Compound	Space group	System	Functional	Result
In3AlN3Sb	Pmm2	+1.2% shear strain between [100] and [001]	GGA-PBEsol	mean nearest-neighbor separation 2.137 angstrom; d_min(Al–first shell) 1.935 angstrom; longest Al–X distance (X = first-shell neighbor) 1.935 angstrom
Mn3SnC	Pm-3m, cubic	in the Mn3GeC lattice	GGA-PBE	mean nearest-neighbor separation 2.052 angstrom; mean Sn-site bond distance (CN = 12) 2.680 angstrom
SiGe	Cm, monoclinic	[010]–[001] shear strain: +4.5%	GGA-PBE	mean nearest-neighbor separation 2.399 angstrom; d_min(Si–first shell) 2.364 angstrom; longest Si–X distance (X = first-shell neighbor) 2.448 angstrom
PtPdSi2	P21/m, monoclinic	-3% equibiaxial strain in (001), other strain components zero	GGA-PBEsol	mean nearest-neighbor separation 2.395 angstrom; d_min(Si–first shell) 2.383 angstrom; longest Si–X distance (X = first-shell neighbor) 2.710 angstrom
In3Ga3N4As2	P3m1, trigonal	[0001] axis strained by +2.25%, remaining dimensions unchanged	GGA-PBEsol	mean nearest-neighbor separation 2.174 angstrom; d_min(In–first shell) 2.147 angstrom; longest In–X distance (X = first-shell neighbor) 2.223 angstrom
Ge2SbScSe5	-	2D form, biaxially strained in plane by +2%	GGA-PBEsol	mean nearest-neighbor separation 2.746 angstrom; thickness between the outermost atoms 12.71 angstrom; d_min(Se–first shell) 2.617 angstrom; longest Se–X distance (X = first-shell neighbor) 2.985 angstrom
Al4Se3S	P3m1	on the lattice of Ga4Se3S	PBE+D3(BJ)	mean nearest-neighbor separation 2.433 angstrom; mean Al-site bond distance (CN = 4) 2.464 angstrom
BaGeO3	R32, rhombohedral	in the PbGeO3 lattice	GGA-PBE	mean nearest-neighbor separation 2.047 angstrom; mean Ba-site bond distance (CN = 3) 2.367 angstrom
Li2InSn	Fm-3m, cubic	in the Li2InPb lattice	GGA-PBEsol	mean nearest-neighbor separation 2.965 angstrom; mean Sn-site bond distance (CN = 8) 2.965 angstrom
Ba3Zr2O7	I4/mmm, tetragonal	in the Sr3Zr2O7 lattice	r²SCAN	mean nearest-neighbor separation 2.198 angstrom
sinoite (Si2N2O)	-	[001]–[100] shear strain: +1.5%	GGA-PBE	mean nearest-neighbor separation 1.677 angstrom; d_min(O–first shell) 1.639 angstrom; longest O–X distance (X = first-shell neighbor) 1.640 angstrom
GeSi4C5	R3m, rhombohedral	in the SnSi4C5 lattice	GGA-PBE	mean nearest-neighbor separation 1.949 angstrom; mean Ge-site bond distance (CN = 4) 2.005 angstrom
WSiAs	P4/nmm, tetragonal	in the TaSiAs lattice	GGA-PBE	mean nearest-neighbor separation 2.600 angstrom; mean W-site bond distance (CN = 9) 2.696 angstrom
Sn4S5Se3	-	sheet, +1% uniaxial strain in its plane, at right angles to a shortest lattice vector, other dimensions held	LDA	mean nearest-neighbor separation 2.587 angstrom; thickness between the outermost atoms 3.047 angstrom; d_min(Sn–first shell) 2.554 angstrom; longest Sn–X distance (X = first-shell neighbor) 2.674 angstrom
TiSSe	R3m, rhombohedral	in the MoSSe lattice	PBE+D3(BJ)	mean nearest-neighbor separation 2.429 angstrom; mean Ti-site bond distance (CN = 6) 2.459 angstrom
BaSrTi2O6	Cm, monoclinic	[100]–[010] shear strain: +4.5%	r²SCAN	mean nearest-neighbor separation 2.061 angstrom; d_min(O–first shell) 1.857 angstrom; longest O–X distance (X = first-shell neighbor) 2.201 angstrom